Computed values

r²SCAN gives EuCu5Al7 (space group Imm2, No. 44) a mean Bader effective charge QB of Eu of 1.13 e, a mean Bader effective charge QB of Cu of -1.16 e and a mean Bader effective charge QB of Al of 0.67 e.
r2SCAN+rVV10 gives SnTaS4 (space group C2/m, No. 12) a mean Bader effective charge QB of Sn of 1.53 e, a mean Bader effective charge QB of Ta of 2.14 e and a mean Bader effective charge QB of S of -0.92 e.
r²SCAN predicts that TmPtIn (space group P-62m) has a mean Bader effective charge QB of Tm of 1.67 e, a mean Bader effective charge QB of Pt of -1.79 e and a mean Bader effective charge QB of In of 0.12 e.
r²SCAN gives YIr4In (space group F-43m, No. 216) a mean Bader effective charge QB of Y of 1.76 e, a mean Bader effective charge QB of Ir of -0.65 e and a mean Bader effective charge QB of In of 0.82 e.
r²SCAN gives Cu4Au2Zn (space group I4/mmm) a mean Bader effective charge QB of Cu of 0.18 e, a mean Bader effective charge QB of Au of -0.58 e and a mean Bader effective charge QB of Zn of 0.43 e.
r2SCAN+rVV10 predicts that Cs2GeTe3 (space group C2/m) has a mean Bader effective charge QB of Cs of 0.78 e, a mean Bader effective charge QB of Ge of 0.47 e and a mean Bader effective charge QB of Te of -0.68 e.
r²SCAN predicts that MgHfWO6 (space group P4_2nm, No. 102) has a mean Bader effective charge QB of Mg of 1.77 e, a mean Bader effective charge QB of Hf of 2.75 e, a mean Bader effective charge QB of W of 3.21 e and a mean Bader effective charge QB of O of -1.29 e.
r2SCAN+rVV10 gives La2GeS (space group I4_1/amd, No. 141) a mean Bader effective charge QB of La of 1.60 e, a mean Bader effective charge QB of Ge of -1.75 e and a mean Bader effective charge QB of S of -1.44 e.
r²SCAN predicts that NaLaMgPoO6 (space group P2_1/m, No. 11) has a mean Bader effective charge QB of Na of 0.89 e, a mean Bader effective charge QB of La of 2.18 e, a mean Bader effective charge QB of Mg of 1.77 e, a mean Bader effective charge QB of Po of 3.01 e and a mean Bader effective charge QB of O of -1.31 e.
r²SCAN gives Li3ScNp2Se6 (space group C2/m, No. 12) a mean Bader effective charge QB of Li of 0.91 e, a mean Bader effective charge QB of Sc of 1.81 e, a mean Bader effective charge QB of Np of 1.78 e and a mean Bader effective charge QB of Se of -1.35 e.
r²SCAN gives K3InO3 (space group P-1, No. 2) a mean Bader effective charge QB of K of 0.82 e, a mean Bader effective charge QB of In of 1.65 e and a mean Bader effective charge QB of O of -1.37 e.
r2SCAN+rVV10 predicts that Co2SeS3 (space group P-3m1, No. 164) has a mean Bader effective charge QB of Co of 0.69 e, a mean Bader effective charge QB of Se of -0.12 e and a mean Bader effective charge QB of S of -0.42 e.
r²SCAN gives ZnIn14Sn (space group P4/mmm) a mean Bader effective charge QB of Zn of -0.09 e, a mean Bader effective charge QB of In of 0.02 e and a mean Bader effective charge QB of Sn of -0.16 e.
r²SCAN predicts that Ta6PtSn (space group Pm-3) has a mean Bader effective charge QB of Ta of 0.50 e, a mean Bader effective charge QB of Pt of -2.07 e and a mean Bader effective charge QB of Sn of -0.93 e.
r²SCAN predicts that CaSc3Al8 (space group P3m1, No. 156) has a mean Bader effective charge QB of Ca of 1.22 e, a mean Bader effective charge QB of Sc of 1.37 e and a mean Bader effective charge QB of Al of -0.67 e.
r²SCAN predicts that TaAgAu2 (space group P4/mmm, No. 123) has a mean Bader effective charge QB of Ta of 1.20 e, a mean Bader effective charge QB of Ag of 0.12 e and a mean Bader effective charge QB of Au of -0.66 e.
r2SCAN+U+rVV10 predicts that CsTiSnBr6 (space group C2, No. 5) has a mean Bader effective charge QB of Cs of 0.87 e, a mean Bader effective charge QB of Ti of 1.81 e, a mean Bader effective charge QB of Sn of 1.20 e and a mean Bader effective charge QB of Br of -0.65 e.
r²SCAN predicts that Mg17IrZn11 (space group Cm, No. 8) has a mean Bader effective charge QB of Mg of 1.43 e, a mean Bader effective charge QB of Ir of -3.95 e and a mean Bader effective charge QB of Zn of -1.84 e.
r²SCAN gives PuAlSiH (space group P-6m2, No. 187) a mean Bader effective charge QB of Pu of 1.26 e, a mean Bader effective charge QB of Al of 1.79 e, a mean Bader effective charge QB of Si of -2.30 e and a mean Bader effective charge QB of H of -0.75 e.
r2SCAN+rVV10 gives Cs2NaYAt6 (space group Fm-3m, No. 225) a mean Bader effective charge QB of Cs of 0.85 e, a mean Bader effective charge QB of Na of 0.85 e, a mean Bader effective charge QB of Y of 1.90 e and a mean Bader effective charge QB of At of -0.74 e.
r2SCAN+U gives LuVO3 perovskite a mean Bader effective charge QB of Lu of 2.20 e, a mean Bader effective charge QB of V of 1.92 e and a mean Bader effective charge QB of O of -1.37 e.
r2SCAN+rVV10 predicts that C11H8BrHgI2N3O (space group C2/m) has a mean Bader effective charge QB of Br of -0.09 e.
r²SCAN predicts that La2NiPdSb2 (space group P-6m2, No. 187) has a mean Bader effective charge QB of La of 1.59 e, a mean Bader effective charge QB of Ni of -0.50 e, a mean Bader effective charge QB of Pd of -0.87 e and a mean Bader effective charge QB of Sb of -0.90 e.
r²SCAN predicts that Y6Zn5Ge (space group Cmmm, No. 65) has a mean Bader effective charge QB of Y of 1.49 e, a mean Bader effective charge QB of Zn of -1.39 e and a mean Bader effective charge QB of Ge of -1.97 e.
r2SCAN+rVV10 gives NiGe4 (space group P4/mmm, No. 123) a mean Bader effective charge QB of Ni of -0.23 e and a mean Bader effective charge QB of Ge of 0.06 e.
r²SCAN predicts that La2FeCoGe2C (space group Cm, No. 8) has a mean Bader effective charge QB of La of 1.54 e, a mean Bader effective charge QB of Fe of 0.16 e, a mean Bader effective charge QB of Co of -0.08 e, a mean Bader effective charge QB of Ge of -0.91 e and a mean Bader effective charge QB of C of -1.35 e.
r2SCAN+rVV10 gives Cs3Cd2InBr8 (space group P-3m1, No. 164) a mean Bader effective charge QB of Cs of 0.88 e, a mean Bader effective charge QB of Cd of 1.00 e, a mean Bader effective charge QB of In of 0.75 e and a mean Bader effective charge QB of Br of -0.67 e.
r²SCAN gives Cu6InAl (space group Pmm2, No. 25) a mean Bader effective charge QB of Cu of -0.31 e, a mean Bader effective charge QB of In of 0.40 e and a mean Bader effective charge QB of Al of 1.48 e.
r²SCAN predicts that Rh2Pt9Cu (space group P4/mmm, No. 123) has a mean Bader effective charge QB of Rh of 0.29 e, a mean Bader effective charge QB of Pt of -0.12 e and a mean Bader effective charge QB of Cu of 0.49 e.
r²SCAN predicts that FeGa2Se4 (space group I-4, No. 82) has a mean Bader effective charge QB of Fe of 0.96 e, a mean Bader effective charge QB of Ga of 1.07 e and a mean Bader effective charge QB of Se of -0.78 e.
r²SCAN gives V12MoGe3 (space group Pmmm, No. 47) a mean Bader effective charge QB of V of 0.46 e, a mean Bader effective charge QB of Mo of -1.35 e and a mean Bader effective charge QB of Ge of -1.39 e.
r²SCAN gives BaReF8 (space group P4/nmm, No. 129) a mean Bader effective charge QB of Ba of 1.81 e, a mean Bader effective charge QB of Re of 3.26 e and a mean Bader effective charge QB of F of -0.63 e.